{"formula": "VSnPt2S8", "sg": "P3m1", "xc": "optPBE-vdW", "atomic volume [Å^3/atom]": 20.7}